DFT results

BaMg5Sn2 [Immm] | r2SCAN | elastic constant (C44) 23.4 GPa | elastic constant (C55) 37.1 GPa | elastic constant (C66) 27.7 GPa
ZrCoZnIn [F-43m] | r2SCAN | elastic constant (C11) 149 GPa | elastic constant (C12) 95.1 GPa | elastic constant (C44) 73.2 GPa